DFT-PBEsol predicts that ordered Hf₀.₇₅Zr₀.₂₅O₂ [P4̄2m] ((001) biaxial strain, ε = -2.4%) has an elastic strain energy of 25.37 meV/atom and a mean biaxial stress (tension positive) of -15.65 GPa.

DFT-PBE predicts that Ta₃Co₈Al [C2/m] (under an applied pressure of 1.5 GPa) has a longest Ta–neighbour distance in the first coordination sphere of 2.813 angstrom and a dilatation ΔV/V of -0.634 %.

rVV10 predicts that VMo3Te2S6 [Pm] (-0.8% uniaxial strain along [100]) has a cell volume per atom of 20.6 Å³/atom.

PET-OMat-S (machine-learned potential) predicts that B32 LiAl (remark: without LO-TO splitting) has a highest optical phonon frequency at Γ of 361 cm^-1.